Simulation summary

Formula & Symmetry & Case & Theory & Remark & Result & experiment \\
\hline
GaNaTe2 & No. 140 & - & r²SCAN & - & magnetization M 0.00 μ_B/atom & - \\
Co$_{13}$Fe$_{4}$Sm$_{2}$ & R3m & - & r²SCAN & - & mean atomic volume 13.1 A^3/atom & - \\
(0001)-oriented In$_{3}$Bi$_{3}$Se$_{8}$ surface & R$\bar{3}$m & - & r2SCAN+rVV10 & - & surface energy σ 0.24 J/m² & - \\
InAuBa$_{3}$ & Pnma & - & r²SCAN & - & ΔE$_{f}$ -0.51 eV/atom & - \\
Ca4Al6O13 & I-43m & (110) surface & DD-RSH-CAM, as a correction to r2SCAN & a learned potential puts a cut that couldn't be used 0.45 J/m² lower & ionisation energy (DD-RSH-CAM) 9.22 eV; EA (DD-RSH-CAM) 1.23 eV & - \\
La2Zn5Al & Amm2 & - & PBEsol & - & magnetization M 0.00 μ_B/atom & - \\
OsReNb$_{2}$ & Fm$\bar{3}$m & - & r²SCAN & - & ΔE$_{f}$ -0.29 eV/atom & - \\
C54 TiGe2 & Fddd & - & PBEsol & - & mass density 6.90 g cm⁻³; ΔE vs. competing phases -60 meV/atom; DOS(E$_{F}$) 0.36 per eV per atom & density = 6.69 g/cm³ (TiSi2 type, X-ray) \\
ZnK2Te2 & No. 72 & - & r2SCAN+rVV10 & - & magnetization M 0.00 μ_B/atom & - \\
BiNi$_{2}$Ho$_{5}$ & I4/mcm & - & r²SCAN & - & ΔE$_{f}$ -0.51 eV/atom & - \\
Y$_{4}$GeSe$_{3}$ & I4/mmm & - & r²SCAN & - & mean atomic volume 24.4 A^3/atom & - \\
stannite GaZn$_{2}$CuSe$_{4}$ & I$\bar{4}$2m & - & a calculation of effective masses (r2SCAN on HSE06's structure, without spin-orbit coupling) & - & electron density-of-states effective mass 0.11 mₑ; DOS effective mass m$_{d}$* for holes 1.07 mₑ; direction-averaged hole mass 0.86 mₑ; closest approach in energy of the next band to the lowest conduction band in the vicinity of the CBM 1.51 eV; minimum directional electron effective mass 0.11 mₑ; largest principal value of the conduction-band effective mass tensor 0.12 mₑ & - \\